Q: What does DFT (r2SCAN) give for the Pd-Pt-Sn compound PdPt₆Sn (P4/mmm)?
A: The elastic constant C11 is 282 GPa, the elastic constant C12 is 208 GPa, the elastic constant C13 is 212 GPa, the elastic constant C33 is 292 GPa, the elastic constant C44 is 61.3 GPa and the elastic constant C66 is 59.9 GPa.

Q: What does DFT (r2SCAN) give for ZrTiO4 (C2/m)?
A: The elastic constant C46 is -7.9 GPa.

Q: What does DFT (r2SCAN) give for the Mg-Pd-Ag compound Mg₄PdAg₃ (P4/mmm)?
A: The elastic constant C11 is 97.1 GPa, the elastic constant C12 is 67.9 GPa, the elastic constant C13 is 67.8 GPa, the elastic constant C33 is 90.2 GPa, the elastic constant C44 is 55.3 GPa and the elastic constant C66 is 53.2 GPa.

Q: What does DFT (r2SCAN) give for the Ca-Pt-Ag compound Ca₃PtAg₂ (Cmmm)?
A: The elastic constant C44 is 25.0 GPa, the elastic constant C55 is 25.3 GPa and the elastic constant C66 is 17.0 GPa.